DFT-HSE06 predicts that a copper-on-titanium substitution in rutile TiO<sub>2</sub> (charge -1, spin 1, about D2h symmetry, nucleus: Ti with 6 O at 1.92 to 2.04 Å, 3.52 Å from the atom with the most spin, mean of 4 alike) (remark: not checked against measurements) has a quadrupole coupling constant eQV_zz/h for titanium-47 of -15.8 MHz and an electric field gradient asymmetry parameter of 0.06. DFT-HSE06 gives a copper-on-titanium substitution in antiferrodistortive SrTiO<sub>3</sub> (charge -1, spin 1, about C1 symmetry, nucleus: Ti with 6 O at 1.87 to 2.04 Å, 3.85 Å from the atom with the most spin, mean of 3 alike) (remark: not checked against measurements; some of the distortion may be the host's own) a quadrupole coupling constant eQV_zz/h for titanium-47 of 3.36 MHz and an electric field gradient asymmetry parameter of 0.31. DFT-HSE06 predicts that a titanium-on-hafnium substitution in baddeleyite-type HfO<sub>2</sub> (charge -2, spin 1, about C1 symmetry, nucleus: Ti with 7 O at 2.14 to 2.34 Å, part of the defect and with the most spin) (remark: not checked against measurements) has a quadrupole coupling constant eQV_zz/h for titanium-47 of -20.5 MHz and an electric field gradient asymmetry parameter of 0.82. DFT-HSE06 gives a titanium-on-silicon substitution paired with the hydrogen interstitial in β-Si<sub>3</sub>N<sub>4</sub> (charge 0, spin 1/2, about Cs symmetry, nucleus: Ti with 5 N at 1.91 to 2.54 Å and 1 H at 2.32 Å, part of the defect and with the most spin) (remark: not checked against measurements) a quadrupole coupling constant eQV_zz/h for titanium-47 of 51.5 MHz and an electric field gradient asymmetry parameter of 0.47. PBEsol on HSE06 geometries gives interstitial Ti in wurtzite GaN (P63mc) (charge +2, spin 1, about C3v symmetry, nucleus: Ti with 6 N at 2.12 to 2.34 Å and 6 Ga at 2.34 to 2.65 Å, part of the defect and with the most spin) (remark: not checked against measurements) a quadrupole coupling constant eQV_zz/h for titanium-47 of 35.5 MHz. DFT-HSE06 gives Ti on Si's site next to a vacancy of Si in 4H-SiC (P63mc) (4H polytype, charge -3, spin 1/2, on the hexagonal site of Si and the quasi-cubic site of Si, about C1 symmetry, nucleus: Ti with 4 C at 1.85 to 2.19 Å, part of the defect, 4.32 Å from the atom with the most spin) (remark: not checked against measurements) a quadrupole coupling constant eQV_zz/h for titanium-47 of -47.7 MHz and an electric field gradient asymmetry parameter of 0.79. r²SCAN on HSE06 geometries gives a titanium-on-hafnium substitution in HfZrO<sub>4</sub> (No. 7) (polar orthorhombic phase, Hf and Zr in alternate (001) planes, charge +2, spin 1, about C1 symmetry, nucleus: Ti with 7 O at 1.90 to 2.21 Å, part of the defect, 2.21 Å from the atom with the most spin) (remark: not checked against measurements; a lower, rearranged state exists) a quadrupole coupling constant eQV_zz/h for titanium-47 of 31.4 MHz. DD-PBE0 on HSE06 geometries predicts that the titanium interstitial in Si-I (charge +1, spin 3/2, about Td symmetry, nucleus: Ti with 10 Si at 2.47 to 2.77 Å, part of the defect and with the most spin) (remark: not checked against measurements) has a quadrupole coupling constant eQV_zz/h for titanium-47 of 0.00 MHz.